First-principles data

| crystal | space group | case | functional | remark | result | measured |
|---|---|---|---|---|---|---|
| BPt2 | Pnnm | - | vdW-DF3-opt1 | - | density of electronic states g(E) within roughly 0.2 eV on either side of the Fermi level 0.232 states/eV per atom | - |
| BiSe2Ti | P-6m2 | neutral titanium-on-bismuth antisite defect, 36-atom cell | HSE06 | - | maximum spin magnetic moment on a single atom 1.626 μB | - |
| pentaniobium trisilicide | I4/mcm | scandium substitutional on niobium (site 3 of 3), 10% Sc | HISS | - | density of electronic states g(E) within roughly 0.4 eV on either side of the Fermi level 0.239 states/eV per atom | - |
| PtTi5 | P2/m | - | PBEsol | - | elastic-constant Debye temperature T_D 300.6 K | - |
| lanthanum lutetium oxide | P6_3/mmc | - | HSE06 | - | theoretical electronic band gap 4.7 eV | LaLuO3 (perovskite, Pnma): optical gap 5.6 eV |
| HgCdSeTe | R3m | neutral Te-on-Hg antisite, 28-atom cell | HSE06 | doubtful | theoretical largest E_g near the Fermi energy 0.739 eV; theoretical ε(lowest unoccupied) − ε(highest occupied) 0.739 eV | - |
| Ta3NbSe8 | R3m | - | rev-vdW-DF2 | - | V/N 22 Å³ per atom | - |
| MoTa7 | - | (100) thin film, about 9 Å thick ({110} on the underlying cubic axes), with Mn for the outermost Mo | SG4 | - | density of electronic states g(E) within roughly 0.2 eV on either side of the Fermi level 1.123 states/eV per atom | - |
| Ni2VZn | Cmmm | - | MS-PBEl | - | density of electronic states g(E) within roughly 0.4 eV on either side of the Fermi level 0.692 states/eV per atom | - |
| (110) Al2MnV surface | F-43m | 12.4 Å film | HLE16 | - | theoretical electronic band gap 0.0 eV | - |
| (010) Cd3Se2Te surface | Fdd2 | 13.2 Å film | HSE06 | - | theoretical direct band gap 1.946 eV | - |
| Hg3Pb3SSeTe4 | Cm | - | r²SCAN | - | reciprocal of the direction-averaged inverse hole effective mass 0.508 m₀; ΔH_mix relative to Pb3Hg3SeTe5 (Cm) and Pb3Hg3SeS5 (Cm) 22.23 meV per atom | - |
| AgAuC4N4 | P2/c | arsenic substitutional on nitrogen (site 2 of 2), 1 in 16 | r²SCAN | - | theoretical largest E_g near the Fermi energy 2.741 eV; theoretical ε(lowest unoccupied) − ε(highest occupied) 2.741 eV | - |
| Ge4Ti6Zr | R-3m | - | PBEsol | - | frequency of the lowest Γ-point optical mode (negative values denote imaginary frequencies) 87.60 cm⁻¹ | - |
| HfSn2GeO8 | Cmmm | (100) surface, 9.9 Å film | r²SCAN | - | specific surface energy 1.3 J/m² | - |
| AgS4ScZr | Imma | oxygen substitutional on sulfur (next to 1 Ag, 2 Sc and 1 Zr), 1 in 16 | r²SCAN | - | unit-cell parameter a 7.568 Å; lattice parameter b 7.491 Å; unit-cell parameter c 10.67 Å; average distance from the dopant site to its 4 nearest neighbors 2.298 Å; relative variation of the volume per atom -2.293 % | - |